Li2MoO4 (lithium molybdate) (I-42d, no. 122) / r2SCAN+U / density 3.31 g/cm³ / energy above competing phases 17 meV/atom; vs observed: Li2MoO4 (R-3): density = 3.03 g/cm³ (single crystal)
Cu(NO3)2 (copper(II) nitrate) (P41212, no. 92), (001) slab / r2SCAN+U+rVV10 / ionization energy 8.23 eV
Ba6Os2ON6 (R-3) / r²SCAN / density 6.62 g/cm³ / energy above competing phases -24 meV/atom / cohesive energy 4.99 eV/atom / states at Fermi level 0.26 per eV per atom
Cs3W2N5 (P-3m1, no. 164) / r²SCAN / net magnetic moment 0.00 μB/atom